Simulation summary

| formula | space group | case | method | remark | result |
|---|---|---|---|---|---|
| TiF4 | Pnma | Ti-site Ta (Ta_Ti), 4c site (0.07, 0.25, 0.14) | r²SCAN+rVV10 with HSE06 band edges | further charges may be stable; Its formation energy is below zero at every Fermi level, so either the crystal takes up this defect in bulk, or a competing phase that would limit it isn't listed | number of unpaired electrons in the +1 charge state 0.00; number of unpaired electrons in the 0 charge state 1 |
| BaBi2B4O10 | P2_1/c | vacant Bi site (Va_Bi), 4e (0.27, 0.65, 0.63) | r²SCAN with HSE06 band edges | - | number of unpaired electrons in the +2 charge state 1; number of unpaired electrons in the +1 charge state 2; number of unpaired electrons in the -2 charge state 1; number of unpaired electrons in the -3 charge state 0.00 |